Simulation summary

Crystal; System; Method; Remark; Reaction energy (electronic) [eV]; Gibbs free energy change at 200 °C for gaseous reactants and products each at 1 bar [eV]; Gibbs free energy change at 300 °C for gaseous reactants and products each at 1 bar [eV]; Gibbs free energy change at 400 °C for gaseous reactants and products each at 1 bar [eV]
reaction Ru(cymene)(chd)(g) + 16 NH3(g) → Ru(s) + 16 HCN(g) + 27 H2(g); chd: 1,3-cyclohexadiene, cymene: p-cymene; optB88-vdW//rev-vdW-DF2; this method missed its lab check, putting depositions too far uphill; 33.72; 10.64; 7.14; 3.57
reaction 2 RuCl2(CO)3(g) + 13/3 SiH3N(CH3)2(g) → Ru2Si3(s) + 4/3 SiHCl3(g) + 13/3 CH3NCH2(g) + 6 CO(g) + 8 H2(g); -; optB88-vdW//rev-vdW-DF2; this method missed its lab check, putting depositions too far uphill; 4.51; -4.82; -6.48; -8.15
the reaction MoH2Cp2(g) + 20 H2O(g) → Mo(s) + 10 CO2(g) + 26 H2(g); -; optB88-vdW//rev-vdW-DF2; this method missed its lab check, putting depositions too far uphill; 6.94; -5.03; -6.61; -8.26
reaction 31 NiCp2(g) + 12 SiHCl3(g) + 167 H2(g) → Ni31Si12(s) + 155 C2H4(g) + 36 HCl(g); -; rev-vdW-DF2; this method missed its lab check, putting depositions too far uphill; -29.47; -18.89; -21.21; -22.89